Calculated properties

Formula  Symmetry  Theory  Electron effective mass [m_e]
SrCa₃Sn₂O₈  Pm  PBEsol  0.37
Ga2BP3  Imm2  M11-L  0.34